We ran transition-state theory on r2SCAN+rVV10 on isolated Ta(ads) at step B (triangular microfacet) of Os(0001) (remark: this method missed its lab check on barriers) and found that its k$_{hop}$,down per path (T = 25 °C) is 5.9e-09 s⁻¹, its k$_{hop}$,down per path (T = 100 °C) is 8.2e-05 s⁻¹, its k$_{hop}$,down per path (T = 250 °C) is 4.3 s⁻¹ and its k$_{hop}$,down per path (T = 400 °C) is 1800 s⁻¹. We ran RPBE ΔSCF on r2SCAN+rVV10 geometries on a C atom (bonded to 3 H and C; C-C 1.51 Å; one of 3 alike) of intact adsorbed Hf(OEt)4 on bare Mo(110) (coverage 0.65 per nm²) (remark: not checked against measurements; a charge-transfer final state, so the main line may lie higher) and found that its core-level C 1s binding-energy shift (relative to C bonded to 3 H and C in gaseous Hf(OEt)4, after adding the adsorbate-free surface's work function) is -0.44 eV. We ran PBEsol on HSE06 geometries on a Cl-on-C substitution neighboring a Si-on-C antisite ($\mathrm{Cl_{C}}$–$\mathrm{Si_{C}}$) in 4H-CSi (4H polytype, charge +2, spin 1/2, on the hexagonal site of C and the quasi-cubic site of C, about Cs symmetry, nucleus: Si with 3 C at 1.84 Å, 1 Cl at 2.54 Å and 3 Si at 2.62 to 2.64 Å, with the most spin) and found that its atomic spin population (Voronoi partitioning) is 0.261 electrons. We ran optB88-vdW//rev-vdW-DF2 on bond scission in Nb(CH$_{3}$)$_{3}$Cl$_{2}$* to give Nb(CH$_{3}$)$_{2}$Cl$_{2}$* and CH$_{3}$* on Si-terminated NbSi$_{2}$(10$\bar{1}$2) with a pre-existing H adlayer of 9.8 atoms per nm² (simulation cell of 1.53 nm² in the surface plane) (remark: the same calculation in rev-vdW-DF2 missed its lab check on clean surfaces' barriers; the layer rearranges into a higher form than its reference, and a lower one may exist) and found that its transition-state energy relative to the adsorbed reactant is 0.19 eV, its apparent activation barrier, referenced to the gas-phase reactant is -0.77 eV and its transition-state energy relative to that on the clean surface, both referenced to the gas phase is 0.63 eV. We ran LAK on r2SCAN geometries on an O atom (bonded to 3 In; 2.67 Å from the defect) at interstitial H (charge -1; as H on metal; nearest metals In at 1.7 Å, In at 1.8 Å, In at 2.7 Å, Zn at 3.4 Å and Zn at 3.6 Å) in a-InZnO (In:Zn = 5:1) (remark: such values missed their lab check; a learned potential made the glass; usually not the lowest form at this charge) and found that its ¹⁷O C_Q is 4.95 MHz. We ran rev-vdW-DF2 on F_ad on NiAl(110) (mixed Al/Ni termination) (F adlayer at 5.7 at./nm² (4 at./cell), energetically preferred site of the most weakly held atom, rest of the layer still on the surface) and found that its imaginary vibrational frequency of F in the fixed host (lowest of three modes) is 65 cm⁻¹, its F vibrational frequency (second highest of three modes, frozen lattice) is 24 cm⁻¹ and its vibrational wavenumber of F in the frozen host (highest of its three modes) is 550 cm⁻¹. When a vacancy on the O sublattice neighboring a H interstitial defect ($\mathrm{V_{O}}$–$\mathrm{H_{i}}$) in ordered Hf$_{0.5}$Zr$_{0.5}$O$_{2}$ in No. 7 (O site, CN = 2 Hf + 2 Zr, ⟨d⟩ = 2.19 Å, M = 1 μB (q = 0) and 0 μB (q = -1), metastable geometry for q = 0) is calculated with HSE06 (remark: one charge is never the lowest (negative U)), the acceptor ionization energy (0/-) is 4.77 eV and the (0/-) charge transition level below the CBM is 0.85 eV. When Ca on Y's site next to N on O's site in cubic Y2O3 in Ia-3 (in its lowest form at each charge) is calculated with r²SCAN (remark: not checked against measurements), the relaxation volume ΔV$_{rel}$ of the -1 charge state, Fermi energy at the valence band edge is 6.0 Å3 and the relaxation volume at charge -1, Fermi level at the bottom of the conduction band is 1.7 Å3. When the Zn-F complex formed by replacing two Cu atoms with one Zn and one F in Cu in No. 225 (supercell, N$_{sites}$ = 108) is calculated with r²SCAN, the Zn–F distance in the lowest-energy configuration found is 2.35 Å. We ran HSE06 on a Ru-on-In substitution ($\mathrm{Ru_{In}}$) in ordered In$_{0.25}$Al$_{0.75}$As in No. 215 (ordered alloy) and found that its PL FWHM (300 K, electron capture, initial charge +1) is 0.25 eV. We ran RPBE + harmonic transition-state theory on rescaled r2SCAN geometries and vibrations on F diffusing interstitially in MoP in No. 187 (in the direction of most rapid transport, [001]) (remark: not checked against measurements) and found that its log10 diffusivity (m²/s, T = 100 °C) is -34.9, its log10 diffusivity (m²/s, T = 400 °C) is -21.7, its log10 diffusivity (m²/s, T = 800 °C) is -15.7, its Arrhenius activation energy E$_{a}$ of diffusion at 400 °C is 2.18 eV and its base-10 logarithm of the Arrhenius prefactor for diffusion in m²/s at 400 °C is -5.4. When an O atom (of a hydroxyl; neighbours Ga at 2.04 Å (which has 6 O), In at 2.32 Å (5 O), In at 2.39 Å (6 O); H at 0.971 Å; 0.97 Å from the defect) at interstitial H (charge +1; as a hydroxyl; nearest metals Ga at 2.4 Å, In at 2.6 Å, Ga at 2.9 Å, In at 2.9 Å and In at 3.1 Å) in a-InGaO (In:Ga = 2:1) (1 eV line broadening, absolute energy scale set by the measured peak of ZnO) is calculated with LAK with a full core hole on r2SCAN geometries (remark: not checked against measurements; a learned potential made the glass), the O K-edge XANES peak height (absolute cross section, peak 1 of 3) is 1.58 Mb, the O K-edge XAS peak cross-section (peak 2 of 3) is 0.75 Mb and the absolute height of the 3rd of 3 oxygen K-edge absorption peaks is 0.67 Mb. When N on O's site next to interstitial H in wurtzite ZnO in P63mc (net spin 1 μB at charge +3 and 0 μB at charge +2) is calculated with HISS + one-dimensional multiphonon theory with HSE06 coupling (remark: one charge is never the lowest (negative U); the pair isn't bound at some charges; the repulsion is overstated; such values missed their lab check badly, and real capture can be far faster), the direct nonradiative multiphonon hole capture cross section at T = 300 K, initial charge state +2 is 4.7e-21 cm². We ran rev-vdW-DF2 on CH2CHCH2 adsorbed on Ni-terminated δ-Ni2Si(100) (axes b < a < c) precovered with 11.5 Si per nm² (1.05 nm² cell) (remark: the surface itself rearranges) and found that its minimum adsorbate–surface C–Si distance is 1.94 Å, its d_C–H of the adsorbed species is 1.10 Å and its length of the C–C bond in the adsorbed state is 1.55 Å. We ran RPBE//rev-vdW-DF2 on the reaction Co(tmeda)Cl2(g) + 2 SiH(CH3)3(g) → Co(s) + tmeda(g) + 2 SiCl(CH3)3(g) + H2(g) (tmeda: tetramethylethylenediamine) (remark: this method missed its lab check, putting depositions too far uphill) and found that its ΔE$_{elec}$ of reaction is -1.29 eV, its reaction free energy at 200 °C with each gas at 1 bar is -1.94 eV, its reaction free energy at 300 °C with each gas at 1 bar is -2.05 eV and its reaction free energy at 400 °C with each gas at 1 bar is -2.16 eV. We ran r2SCAN+rVV10 on a Si dangling bond (backed by three Si, a centre of the Pb family) near the interface of (001) silicon with a SiO$_{2}$ overlayer (0.9 Å into the Si from interface 1, total charge 0, reaction: Si-F + H2O → Si-OH + HF) (remark: one path at one site in one model; the products have a lower arrangement; not checked against measurements) and found that its reverse barrier is 0.81 eV. We ran LAK on r2SCAN geometries on an O atom (bonded to 3 Ga at 1.82 to 1.98 Å) in a-InGaO (In:Ga = 1:5) (quenched structure 5, no defects) (remark: such values missed their lab check; a learned potential made the glass) and found that its ¹⁷O C_Q is 4.42 MHz. When an O-on-F substitution neighboring an Y-on-Ca substitution ($\mathrm{O_{F}}$–$\mathrm{Y_{Ca}}$) in CaF$_{2}$ in No. 225 (charge +1, Cs symmetry, local vibrational mode: the only one) is calculated with HSE06 at r2SCAN's lattice (remark: may lie within the host's longitudinal optical band), the wave number within the harmonic approximation is 457 cm⁻¹. When SiH$_{2}$I$_{2}$* on acac-precovered NiSi(111) (mixed Ni–Si termination, 1.9 acac ligands/nm²) (1.54 nm² cell, acac: acetylacetonate) is calculated with r2SCAN+rVV10//rev-vdW-DF2 (remark: the same calculation in rev-vdW-DF2 missed its lab check on clean surfaces; an adsorbed state may be short-lived; the clean surface's cell may differ in width; it binds differently on the clean surface), the coverage-induced change in adsorption energy from the clean surface (positive if weaker) is 0.06 eV. When C$_{2}$H$_{4}$-covered Ir(100) (simulation cell of 1.19 nm² in the surface plane) is calculated with optB88-vdW//rev-vdW-DF2, the average adsorption energy per adsorbate at a coverage of 0.8 nm⁻² (negative if bound) is -1.63 eV, the average adsorption energy per adsorbate at a coverage of 1.7 nm⁻² (negative if bound) is -1.62 eV, the average adsorption energy per adsorbate at a coverage of 2.5 nm⁻² (negative if bound) is -1.61 eV, the average adsorption energy per adsorbate at a coverage of 3.4 nm⁻² (negative if bound) is -1.60 eV, the average adsorption energy per adsorbate at a coverage of 4.2 nm⁻² (negative if bound) is -1.59 eV and the average adsorption energy per adsorbate at a coverage of 5.0 nm⁻² (negative if bound) is -1.49 eV. We ran r2SCAN on HSE06 geometries on an Al-on-Hf substitution neighboring a Ti-on-Hf substitution ($\mathrm{Al_{Hf}}$–$\mathrm{Ti_{Hf}}$) in HfO$_{2}$ in No. 29 (charge 0, spin 1/2, about C1 symmetry, nucleus: Hf with 7 O at 2.06 to 2.32 Å, 3.54 Å from the atom with the most spin) (remark: a lower, rearranged state exists; the electron may be partly the host's own; the isotropic part lacks core polarization) and found that its A$_{iso}$(¹⁷⁷Hf) is -5.21 MHz and its axial part (A∥ − A$_{iso}$)/2 of the ¹⁷⁷Hf hyperfine tensor is 0.29 MHz. We ran r²SCAN on a La-on-Mg substitution ($\mathrm{La_{Mg}}$) in ordered Mg$_{0.5}$Zn$_{0.5}$O in No. 26 (ordered alloy) and found that its La–O nearest-neighbour bond length for charge +1 is 2.24 Å and its displacement of La from the lattice site in charge state +1 is 0.03 Å. When Mo at the symmetric tilt GB in hcp Ru with boundary plane (11$\bar{2}$1) and tilt axis [1$\bar{1}$00] (substitutional at Ru site, 2.39 solute atoms/nm²) is calculated with LAK + Landauer transport (remark: the same calculation in r2SCAN missed its lab check on pure metals' clean boundaries; may not be converged), the RA_doped − RA_clean is 0.048 fΩ m², the RA product is 0.446 fΩ m², the R̄ is 41.2 % and the Landauer conductance divided by cross-sectional area is 0.9235 ×10¹⁵ S/m². We ran r²SCAN on Re on Ta's site in amorphous Ru37Ta37N26 (mean over sites) (remark: not checked against measurements; a learned potential made the glass; only 2 sites gave a value) and found that its substitutional formation energy referenced to bulk Re and bulk Ta is 2.10 eV.